Crystal; Symmetry; Theory; Result
tetragonal HfTi5GaSbH2; P4/mmm, #123; DFT (r2SCAN); "density 7.13 g/cm³; cohesive energy 4.42 eV/atom; states at Fermi level 0.924 per eV per atom"
monoclinic MgBeGeSiN4; Pc, #7; DFT (r2SCAN); "density 3.98 g/cm³; energy above competing phases 35 meV/atom; cohesive energy 5.18 eV/atom"
trigonal BiMgCdAlTe2; P3m1, #156; r2SCAN+rVV10; density 5.23 g/cm³
cubic Ac4Ge3; I-43d, #220; DFT (r2SCAN); "density 7.95 g/cm³; energy above competing phases -56 meV/atom; cohesive energy 4.55 eV/atom; states at Fermi level 0.01 per eV per atom"